Calculated properties

Within r2SCAN, Mn at the Σ9 (114)[1-10] symmetric tilt boundary in body-centred cubic Mo (1.19 solute atoms per nm²) (remark: this method missed its lab check) is found to have a lowest segregation energy E_seg,min with respect to the most stable solute site in bulk Mo (negative if bound) of -0.61 eV.